First-principles data

gallium zinc oxide (amorphous, 5 Ga per 1 Zn), Ga atom (bonded to 4 O; to 5 O without the defect; 2.44 Å from the defect) at an O vacancy holding two H (charge 0; as two H on metals; the missing O was bonded to 3 Ga; nearest metals Ga at 1.9 Å, Ga at 2.1 Å, Ga at 2.6 Å, Ga at 3.0 Å and Ga at 3.4 Å); HSE06 on r2SCAN geometries (remark: such values missed their lab check; a learned potential made the glass); gallium-71 quadrupolar coupling C_Q -21.7 MHz